r2SCAN run on lanthanum rhodium germanide LaRhGe2 in No. 63 finished: (ρλ)_max (worst transport axis) = 45.5 ×10⁻¹⁶ Ω m²
r2SCAN run on Lu-Os-Pd compound Lu2OsPd in No. 123 finished: avg. Im ε_inter for λ from 800 to 2500 nm = 34
r2SCAN run on cesium rubidium palladium fluoride CsRb2PdF6 in No. 14 finished: formation enthalpy = -2.4 eV/atom
r2SCAN run on La3Au3Ga in C2/m finished: (ρλ)_max (worst transport axis) = 40.5 ×10⁻¹⁶ Ω m²
r2SCAN run on Ca-Pd compound CaPd2 in No. 194 finished: cell volume per atom = 19 Å³ per atom
r²SCAN+rVV10 run on rubidium mercury neptunium chloride Rb2HgNpCl6 in No. 148 finished: distance between the nearest neptunium and chlorine atoms = 2.61 Å, distance between the nearest mercury and chlorine atoms = 3.34 Å, distance between the nearest rubidium and chlorine atoms = 3.34 Å
r2SCAN run on Ca-Mg-Rh compound Ca8MgRh2 in No. 12 finished: ε2 at 0.5 eV excluding the intraband (Drude) term = 80, ε2 at 0.75 eV excluding the intraband (Drude) term = 37, ε2 at 1 eV excluding the intraband (Drude) term = 30, ε2 at 1.25 eV excluding the intraband (Drude) term = 20, ε2 at 1.5 eV excluding the intraband (Drude) term = 13, ε2 at 2 eV excluding the intraband (Drude) term = 9.5
r2SCAN run on thorium osmium silicide ThOs2Si2 in No. 139 finished: elastic stiffness constant C11 = 327 GPa, elastic stiffness constant C12 = 150 GPa, elastic stiffness constant C13 = 121 GPa, elastic stiffness constant C33 = 287 GPa, elastic stiffness constant C44 = 104 GPa, elastic stiffness constant C66 = 136 GPa
r2SCAN run on barium strontium germanide BaSr2Ge4 in No. 71 finished: absorption cross section per unit volume of a small sphere in water from 400 to 700 nm = 11 μm²/μm³, absorption cross section per unit volume of a small sphere in water from 700 to 1350 nm = 11 μm²/μm³
r2SCAN run on Sc-Rh-Pd-Au compound Sc4Rh2PdAu in No. 166 finished: number of electrons in occupied 5d states per Au atom = 9.5, centroid of the occupied Au 5d PDOS (EF = 0) = -5.62 eV
r2SCAN run on Gd-Zn-Tl compound GdZnTl in No. 194 finished: (ρλ)_max (worst transport axis) = 23.3 ×10⁻¹⁶ Ω m², degree of spin polarization of the current = -25 %
r2SCAN run on YIrF7 in P21/c finished: cell volume per atom = 14 Å³ per atom